DFT results

At the PBEsol level, CsGdO2 (space group P63/mmc, hexagonal) (+3% (0001) biaxial strain) shows an a-axis lattice constant of 3.666 angstrom, a lattice parameter c of 13.31 angstrom, a theoretical density of 6.903 g/cm^3, a mean distance to the closest neighbouring atom of 2.557 angstrom, a shortest center-to-vertex distance in the Gd coordination polyhedron of 2.384 angstrom and a longest Gd–X distance (X = first-shell neighbor) of 2.384 angstrom.
At the MACE-MPA-0 (machine-learned potential) level, Y3PS2 (space group C2/c) shows a Voigt–Reuss–Hill shear modulus of 53.47 GPa, a VRH Young's modulus of 132.4 GPa, a max. Γ phonon freq. (computed cell) of 310.0 cm^-1, a total energy with respect to the Immm-ordered phase of -1.451 meV/atom, a Poisson's ratio (Hill) of 0.238 and an aggregate compressional wave velocity VP of 5.819 km/s.
At the r2SCAN+D3(BJ) level, C4O6 (space group P21/c) shows a V/N of 10.9 Å³ per atom.
According to PET-OMat-S (machine-learned potential), MnCo2In (space group Fm-3m) has a Voigt–Reuss–Hill shear modulus of 61.31 GPa, a VRH Young's modulus of 160.8 GPa, an elastic stiffness constant C11 of 186.6 GPa, an elastic stiffness constant C12 of 120.0 GPa, an elastic stiffness constant C44 of 92.14 GPa and a Poisson's ratio (Hill) of 0.311.
According to LDA, SnMoS2Te2 (space group P-6m2) (remark: without LO-TO splitting) has a highest Γ-point phonon frequency of 329 cm^-1.
According to MACE-MPA-0 (machine-learned potential), Be2Hg2ZnTe5 (space group I-4m2, tetragonal) has a lowest zone-center optical phonon frequency (negative if imaginary) of 17.38 cm^-1.
According to r²SCAN, orthorhombic SrSnO3 (space group Pnma) (+5.4% shear strain between [001] and [010]) has a CBM effective mass of 0.36 m₀.
At the PBEsol level, Ta3Ru2CN4 (space group P3m1, trigonal) shows a V/N of 10.5 Å³ per atom.
At the WC level, MoP2 (space group P6/mmm, hexagonal) shows a V/N of 13.7 Å³ per atom.
At the PBEsol level, Ti3Si4C7 (space group R3m, rhombohedral) ((0001) biaxial strain, ε∥ = +2.4%, ε⊥ = 0) shows a computed Eg (direct) of 1.196 eV.
According to GFN1-xTB (tight binding), NbWSe5 (space group P21/m, monoclinic) (+0.8% (100) biaxial strain) has a density of states N(E) averaged over approximately EF ± 0.4 eV of 0.453 states/eV per atom, an E(ε) − E(0) of 1.136 meV/atom and an average of the two in-plane principal stresses (tension taken as positive) of 1.107 GPa.
At the PBEsol level, MgZn5Se2Te4 (space group P3m1, trigonal) (keeping the MgCd5Se2Te4 lattice) (remark: doubtful) shows a Poisson's ratio (Hill) of 0.180, an aggregate compressional wave velocity VP of 3.142 km/s, a transverse acoustic velocity vT in polycrystalline form of 1.962 km/s and a Debye characteristic temperature from elastic data of 203.3 K.
At the PET-MAD-S 1.6 (machine-learned potential) level, Mg3Zn3S4Se2 (space group P3m1, trigonal) shows a V/N of 22.2 Å³ per atom.
According to PBEsol, Ru8Ag (space group I4/mmm, tetragonal) has a density of states N(E) averaged over approximately EF ± 0.2 eV of 1.449 states/eV per atom, a spin polarization near EF of -4.87 % and a maximum local spin moment of 0.457 μB.
At the r²SCAN level, Ga2Mg5Bi (space group I4/mmm, tetragonal) shows a computed electronic band gap of 0.00 eV.
According to LDA, Cs2PbHfSe4 (space group P2/m, monoclinic) has a V/N of 30.3 Å³ per atom.